potassium lutetium vanadium oxide (K5Lu6VO13) (No. 187); r²SCAN+U; ΔE_f: -3.10 eV per atom
Li-Ba-Cd compound Li8Ba2Cd9 (No. 166); DFT (r2SCAN); ΔE_f: -0.23 eV per atom
yttrium iron carbide (YFeC) (No. 123); DFT (r2SCAN); ΔE_f: -0.26 eV per atom
Mg2PdPt (P4/mmm); DFT (r2SCAN); ΔE_f: -0.82 eV per atom
cobalt tungsten chloride (CoWCl5) (No. 67); r²SCAN+U+rVV10; ΔE_f: -1.00 eV per atom
Zr2TiP2Br2 (No. 166); r²SCAN+rVV10; ΔE_f: -1.43 eV per atom
radium actinium bismuth oxide (Ra2AcBiO6) (No. 148); DFT (r2SCAN); ΔE_f: -2.51 eV per atom
Li3CuSiO4 (Fmm2); DFT (r2SCAN); ΔE_f: -2.14 eV per atom
Th(PO4)I (No. 14); r²SCAN+rVV10; ΔE_f: -2.90 eV per atom
EuY2O4 (Cmcm); DFT (r2SCAN); ΔE_f: -3.59 eV per atom
lithium metatitanate (Li2TiO3) (No. 36); DFT (r2SCAN); ΔE_f: -2.80 eV per atom; vs experiment: Li2TiO3 (C2/c): formation enthalpy -1670.7 kJ/mol, or -2.8859 eV/atom (298.15 K)
lithium vanadium molybdenum chloride (LiVMoCl6) (No. 149); r²SCAN+U; ΔE_f: -1.50 eV per atom